Calculated properties

With GAM, we obtain for a (100) thin film of Ni6Sc2Si (~8 Å thick, indexed on the ordered crystal's axes, outermost Ni replaced by Co) a theoretical band gap of 0.00 eV.

Calculations on a (001) slab of tetragonal BLaNRh [P4/nmm] (7.5-Å-thick slab) with HSE yield a theoretical band gap of 0.00 eV.

Calculations on the (010) surface of BaO3 [Aea2] (7.1 Å film) with HSEsol+SOC yield a theoretical band gap of 4.41 eV.

With r²SCAN, we obtain for a (100) slab of triclinic BaI4 [P-1] (23.0-Å-thick slab) a theoretical band gap of 1.80 eV.

With r²SCAN, we obtain for triclinic Ca3Pd2Sr2 [P-1] a theoretical band gap of 0.00 eV.

Calculations on a 2D sheet of monoclinic HfSbTe4 [C2/m] (number of layers: 2) with HSE06+D3(BJ) yield a theoretical band gap of 0.00 eV.

Calculations on a (100) slab of orthorhombic Rh2Y2Zn [Immm] (10.2-Å-thick slab) with HSE yield a theoretical band gap of 0.00 eV.

Calculations on monoclinic Cl2H4MnOS [C2] with HSE yield a theoretical band gap of 4.59 eV.